Computed values

At the r²SCAN level, GaAl (space group P4/nmm) shows a calculated density of 4.81 g/cm³, a decomposition energy (negative if stable) of 88 meV per atom, an E_coh of 3.13 eV per atom and a D(EF) of 0.35 per eV per atom.
At the r²SCAN level, W2NiPt3 (space group Pmma) shows a calculated density of 19.32 g/cm³, a decomposition energy (negative if stable) of 6 meV per atom, an E_coh of 6.55 eV per atom and a D(EF) of 0.56 per eV per atom.
According to r²SCAN, HfNi (space group Pmma) has a calculated density of 12.38 g/cm³, a decomposition energy (negative if stable) of 75 meV per atom, an E_coh of 5.93 eV per atom and a D(EF) of 0.51 per eV per atom.
According to PBE0, ZrMo4C4 (space group C2/m) has a calculated density of 8.20 g/cm³ and a decomposition energy (negative if stable) of 147 meV per atom.